## Nb2Ta (C2/m)
HSE results
cell volume per atom: 17.9 Å3/atom

## trigonal Cd6Se3TeS2 (P31m)
HSE results
cell volume per atom: 28.7 Å3/atom